{"compound": "BaC4O4", "space_group": "I4/mcm", "method": "DFT-r2SCAN", "calculated VBM–CBM gap [eV]": 3.0}
{"compound": "RbNa₂Nb₃O₉", "space_group": "P3c1", "method": "DFT-r2SCAN", "density ρ [g/cm³]": 4.81, "energy above the convex hull of competing phases [meV per atom]": 32, "E_coh [eV per atom]": 5.89}
{"compound": "Rb₂TlBiF₆", "space_group": "R3", "method": "r2SCAN+rVV10", "density ρ [g/cm³]": 5.64, "energy above the convex hull of competing phases [meV per atom]": 49, "E_coh [eV per atom]": 3.81}
{"compound": "W(PO₄)N", "space_group": "Cmc2₁", "method": "at 0 K, PBEsol", "largest linear electro-optic coefficient at constant strain [pm/V]": 41.96, "maximum clamped electro-optic figure of merit n³r [pm/V]": 835.8, "maximum clamped n³r/ε (ε along the applied field) [pm/V]": 42.65}